Calculated properties

Compound & Symmetry & Case & Method & Remark & Result & experimental value \\
\hline
CaNi8Si3 & C2/c, no. 15 & - & PBE & - & formation energy from the elements -0.49 eV atom⁻¹ & - \\
tin diiodide & - & 2D form & PBE & - & electron affinity χ 3.96 eV & - \\
bcc strontium & - & - & SevenNet-l3i5 (machine-learned potential) & - & c11 8.17 GPa; c12 15.74 GPa; c44 14.25 GPa & - \\
HfO3Zn & R3c, no. 161 & - & SevenNet-l3i5 (machine-learned potential) & - & B_0 146 GPa & - \\
Na2O2Pt & Immm, no. 71 & uniaxial strain ∥ [001]: +1.5%, transverse dimensions constant & r2SCAN & without LO-TO splitting & highest-frequency Γ mode without LO–TO splitting 550 1/cm & - \\
FeNiC2O6 & R-3 & - & vdW-DF-cx & not the ground state & DOS within ~0.2 eV of E_F 0.755 states/eV per atom; spin polarization near the Fermi level -41.93 %; largest local magnetic moment (spin contribution) 3.613 μB & - \\
Sn2Pt2S4Te3Se & - & sheet, +4.5% uniaxial strain along a shortest lattice vector, other dimensions held & PBEsol & - & mean nearest-neighbour distance 2.530 Å; thickness between the outermost atoms 3.504 Å; shortest Te–X distance (X in the first shell) 2.663 Å; distance from Te to its farthest first-shell neighbor 2.919 Å & - \\
CoNiSi4 & R-3m, no. 166 & +2% (0001) biaxial strain & r2SCAN & - & average volume per atom 13.0 Å³/atom & - \\
gray selenium & - & - & rev-vdW-DF2 & - & energy relative to the P21/c phase -64.22 meV atom⁻¹ & - \\
tungsten(VI) oxide & P4/nmm, no. 129 & - & r2SCAN & doubtful & effective mass of electrons 0.27 mₑ & WO3 (P21/c): electron mass = 0.9 m_e (298 K, approximate value) \\
GaAl2B2N5 & R3m & - & PBE & - & softest optical mode frequency at q = 0 (negative if unstable) 111.8 1/cm; mean electronic dielectric constant ε_∞ 5.047; isotropically averaged refractive index n(λ → ∞) 2.247; optical birefringence (extraordinary minus ordinary) -0.029 & - \\
MgAg2In & Fm-3m & -1.5% uniaxial strain along [111] & PBEsol & - & average volume per atom 18.1 Å³/atom & - \\
Li2O6SbTa & R3, no. 146 & - & WC & - & calculated minimum direct band gap 3.526 eV & - \\
CuTa & Pm-3m, no. 221 & - & PBEsol & - & average electron speed at the Fermi level 3.763 10⁵ m/s & - \\
AsGaInP & Cm, no. 8 & -2% (010) biaxial strain & SCAN & - & harmonic average of the effective mass of holes over crystal directions 0.138 mₑ & - \\
ordered Cd0.5Hg0.5S & Pmm2, no. 25 & -3% (100) biaxial strain & Stillinger-Weber (force field) & - & average volume per atom 24.1 Å³/atom & - \\